Calculated properties

Task: estimate the PET-OMat-S (machine-learned potential) result for the (100) surface of GaAlN2 (Pmn21) (7.9 Å film).
Answer: surface formation energy 1.97 J m⁻²

Q: What does PBE give for Zr2N (100) (#136) (10.7 Å thick film) (remark: doubtful: it includes the strain energy of another functional's geometry)?
A: The surface formation energy is 2.41 J m⁻².

Task: estimate the PET-OMat-S+D3(BJ) (machine-learned potential) result for the (11-20) surface of Sc3AlN4 (R-3m) (4.7 Å film).
Answer: surface formation energy 3.38 J m⁻²

Q: What does MACE-MPA-0 (machine-learned potential) give for the (0001) surface of ilmenite CdSnO3 (R-3) (4.9 Å film)?
A: The surface formation energy is 0.60 J m⁻².

Task: estimate the PET-OMAD-S+D3(BJ) (machine-learned potential) result for the (11-20) surface of Cd2SSe (P3m1) (4.3 Å film).
Answer: surface formation energy 0.51 J m⁻²

Task: estimate the SevenNet-0 (machine-learned potential) result for Al5N2P2As (11-20) (#160) (7.1 Å thick film).
Answer: surface formation energy 0.36 J m⁻²

Task: estimate the RPBE result for wurtzite aluminum arsenide (11-20) (#186) (4.0 Å thick film) (remark: doubtful: it includes the strain energy of another functional's geometry).
Answer: surface formation energy 0.50 J m⁻²

Q: What does PBE give for AuCuIn8 (010) (#21) (6.1 Å thick film)?
A: The surface formation energy is 0.38 J m⁻².

Q: What does PBEsol give for rutile germania (001) (7.2 Å thick film)?
A: The surface formation energy is 2.30 J m⁻².

Task: estimate the CHGNet 0.3.0 (machine-learned potential) result for Mg2ZnO3 (10-10) (#164) (7.8 Å thick film).
Answer: surface formation energy 2.05 J m⁻²

Q: What does r2SCAN give for ordered Sn0.5Si0.5O2 (100) (#113) (9.1 Å thick film)?
A: The surface formation energy is 1.07 J m⁻².

Task: estimate the PBEsol result for CaBi2 (001) (#63) (6.8 Å thick film).
Answer: surface formation energy 0.72 J m⁻²

Task: estimate the PBE result for the (11-20) face of niccolite (nickel arsenide) (5.5 Å thick film).
Answer: surface formation energy 1.00 J m⁻²

Task: estimate the PET-MAD-S 1.6 (machine-learned potential) result for the (11-20) surface of CuPt-ordered InGaP2 (R3m) (8.0 Å film).
Answer: surface formation energy 0.72 J m⁻²

Task: estimate the PET-MAD-S 1.6 (machine-learned potential) result for ordered Hf0.5Zr0.5 (11-20) (#187) (11.1 Å thick film).
Answer: surface formation energy 1.97 J m⁻²

Q: What does PBE give for GeSiCSn (11-20) (#160) (9.3 Å thick film) (remark: doubtful: it includes the strain energy of another functional's geometry)?
A: The surface formation energy is 1.04 J m⁻².

Q: What does PBE give for β-nickel hydride (001) (7.4 Å thick film)?
A: The surface formation energy is 1.23 J m⁻².

Q: What does PET-OMat-S (machine-learned potential) give for L12 TiPt3 (111) (#221) (13.5 Å thick film)?
A: The surface formation energy is 1.59 J m⁻².

Q: What does PET-OMAD-S (machine-learned potential) give for the (100) surface of Re2SiGe (P21) (9.6 Å film)?
A: The surface formation energy is 2.12 J m⁻².

Q: What does vdW-DF give for CoNi2 (0001) (#164) (6.0 Å thick film) (remark: doubtful: it includes the strain energy of another functional's geometry)?
A: The surface formation energy is 1.87 J m⁻².

Q: What does r2SCAN give for the (110) face of SnS2 (tin(IV) sulfide) (#122) (11.7 Å thick film)?
A: The surface formation energy is 0.60 J m⁻².

Task: estimate the PBEsol result for the (100) surface of K2MgCl4 (I4/mmm) (7.4 Å film).
Answer: surface formation energy 0.21 J m⁻²

Q: What does PBEsol give for ordered CdS0.25Se0.75 (010) (#8) (6.4 Å thick film)?
A: The surface formation energy is 0.35 J m⁻².

Q: What does PET-OMat-S (machine-learned potential) give for InAlZnO4 (11-20) (#160) (8.2 Å thick film)?
A: The surface formation energy is 1.05 J m⁻².